## (112) kesterite Ag2ZnGeS4 surface in I-4, no. 82, terminated by S over Ag2ZnGe, from the bulk band edges
r2SCAN results
ionisation energy: 7.0 eV

## (10-10) hcp Er surface, terminated by Er over Er
r2SCAN results
surface energy σ: 1.2 J/m^2

## (011) C16H12NiO12 surface in P-1, no. 2, terminated by O over H and CH
r2SCAN+rVV10 results
mean of the two principal surface stresses (tension positive): 0.3 N/m

## K3PaSn2S6 in C2/m, Pa on Sn's site, in the growth that favours it most
r2SCAN+rVV10 with HSE06 band edges results
remark: further charges may be stable
defect formation energy at the valence band maximum (q = +3): -1.53 eV
defect formation energy at the valence band maximum (q = +2): -1.07 eV
defect formation energy at the valence band maximum (q = +1): 0.12 eV
defect formation energy at the valence band maximum (q = 0): 1.19 eV

## (11-2) α-BaSn(PO4)2 surface, terminated by O over O and 2 O, from the bulk band edges
HSE06 results
electron affinity χ: 2.9 eV

## SrAu4Cd2 in I4/mmm, (101) surface, ending in half a plane of Sr over Cd
r2SCAN results
vacuum work function: 3.2 eV

## (102) CaCuSi4O10 surface in P4/ncc, no. 130, terminated by O over O and Cu, from the bulk band edges
r2SCAN results
electron affinity χ: 4.4 eV

## SnB2O3F2 in P31m, F vacancy
HSE06 results
remark: further charges may be stable
(+/-) transition level above the valence band: 4.14 eV
(+/-) transition level below the conduction band: 1.66 eV

## Cu2Ti3O8 in C2/m, (110) surface, ending in O over O and Cu, from the bulk band edges
HSE06 results
electron affinity χ: 4.8 eV

## (110) Mg3HgSe4 surface in Pmn2_1, no. 31, terminated by HgSe over MgSe, from the bulk band edges
HSE06 results
ionisation energy: 6.7 eV

## chalcopyrite ZnSnP2 in I-42d, (110) surface, ending in P over ZnSn, from the bulk band edges
HSE06 results
electron affinity χ: 3.9 eV
measured: ZnSnP2 (chalcopyrite, I-42d): electron affinity = 4.25 eV

## NaZnPO4 in P2_1/c, no. 14
r2SCAN with HSE06 band edges results
remark: only lower bounds
p-type Fermi-level pinning energy relative to the valence band maximum: 1.68 eV
n-type doping limit below the CBM: 1.04 eV

## MgO in Fm-3m, Ga on Mg's site next to Ga on Mg's site
HSE06 results
metastable (-/2-) double acceptor level above the valence band: 5.77 eV
metastable (-/2-) double acceptor level below the conduction band: 0.77 eV

## (011) LiTaO3 surface in Pnma, no. 62, terminated by a half-occupied layer of O over a half-occupied layer of Li, a half-occupied layer of O and TaO
r2SCAN results
O surface-atom displacement along the outward normal, referenced to the slab center: -0.17 Å

## monoclinic HfO2 in P21/c, C on O's site next to F on O's site
HSE06 results
remark: C_O–F_O(+7) has rearranged away from the named sites; C_O–F_O(+7) may not be converged
metastable (7+/6+) transition level above the valence band: 2.56 eV
metastable (7+/6+) transition level below the conduction band: 3.12 eV

## Ca2I3Br in P-3m1, no. 164
r2SCAN+rVV10 results
V/N: 39 Å³ per atom

## MgCdTe2 in P-4m2, no. 115, point defect V_Mg⁰, Mg-rich
r2SCAN+rVV10 results
ΔM_tot: 0.0 μB

## (001) SrPtCuGa2 surface in P4/nmm, no. 129, terminated by a half-occupied layer of Sr over Pt
r2SCAN results
vacuum work function: 2.6 eV

## (10-2) gamma-WO3 surface, terminated by W over O
r2SCAN results
surface energy σ: 0.8 J/m^2

## NbRh in P2/m, (10-1) surface, ending in half a plane of Nb over Rh
r2SCAN results
mean of the two principal surface stresses (tension positive): 1.5 N/m

## 4H-SiC in P63mc, W on C's site, site 2b at 1/3 2/3 0.44, in the growth that favours it most
r2SCAN with HSE06 band edges results
remark: further charges may be stable
defect formation energy with E_F halfway between the VBM and CBM: 9.17 eV

## C15H18N2O2S in P-1, no. 2, point defect V_O, site 2i at 0.37 0.4 0.71
r2SCAN+rVV10 with HSE06 band edges results
unpaired electron count at charge +1: 1
unpaired electron count at charge 0: 0.00

## Al4C2SeS in I-4, no. 82, point defect V_Se⁰, Se-rich
r2SCAN results
ΔE_f without atomic relaxation: 4.38 eV
ΔM_tot: 0.0 μB

## Cu2CrTe4 in I-42m, no. 121
r2SCAN+rVV10 results
calculated monolayer bandgap E_g: 0.00 eV

## (10-11) NaNdS2 surface in R-3m, no. 166, terminated by a half-occupied layer of Na over S
r2SCAN results
Na surface-atom displacement along the outward normal, referenced to the slab center: -0.36 Å

## BiNiO3 in P-1
r2SCAN+U results
NN Ni–O separation: 2.02 Å
NN Bi–O separation: 2.08 Å

## (10-17) CaLaPS surface in R3m, no. 160, terminated by a half-occupied layer of Ca over S, from the bulk band edges
HSE06 results
ionisation energy: 4.0 eV

## HfZrO4 in Pc, no. 7, point defect La_Hf, an ordered alloy
HSE06 results
remark: the host may rearrange around La_Hf(+1)
net spin magnetic moment m_s at defect charge +1: 2 μB

## (110) ZnSO4 surface in Pnma, no. 62, terminated by O over O
r2SCAN results
surface energy σ: 0.5 J/m^2

## CuAu-I ordered InGaAs2 in P-4m2, Si on Ga's site next to Zn on Ga's site, an ordered alloy
HSE06 results
binding energy of the complex (positive means attraction) for Si_Ga⁺ + Zn_Ga⁻ -> (Si_Ga-Zn_Ga)⁰: 0.30 eV

## Sr2Ta2O7 in Cmc2_1, no. 36
r2SCAN results
E_f: -3.3 eV atom⁻¹

## cubic ZrOS
r2SCAN results
energy above the convex hull: 0.0 meV per atom
crystal binding energy relative to isolated atoms: 6.63 eV atom⁻¹
ρ_calc: 4.94 g/cm³
measured: density = 4.87 g/cm³ (cubic)